DFT results

| Crystal | Space group | System | Theory | Result |
|---|---|---|---|---|
| In2Ga2BAs5 | I-4m2, tetragonal | +4.5% uniaxial strain along [110] | GAM | lowest optical phonon at the zone centre (negative if imaginary) 44.61 cm⁻¹ |
| In2Al2PSb2As | Pmm2, orthorhombic | - | HSE | volume 27.9 Å³ per atom |
| KCdP | P63/mmc, hexagonal | - | r²SCAN | volume 27.7 Å³ per atom |
| Ag2WS4 | I-42m | - | SCAN | calculated band gap 1.44 eV |
| LiLa2AuO2Se2 | P-4m2, tetragonal | - | MACE-MPA-0 (machine-learned potential) | elastic constant C44 8.72 GPa; Poisson's ratio (Hill average) 0.364; longitudinal speed of sound in a polycrystal 3.647 km/s; transverse speed of sound in a polycrystal 1.685 km/s; elastic Debye temperature 210.2 K |
| Sr2Au2GeSi | P4mm, tetragonal | - | HISS | calculated band gap 0.00 eV |
| HfZrS2Te2 | Cm, monoclinic | +1% biaxial strain in the (100) plane | LDA | density of states within about 0.2 eV of the Fermi level 0.117 states/eV per atom |
| MnIrCoGe | F-43m, cubic | at 6 GPa | LDA | net moment 1.26 μB per atom |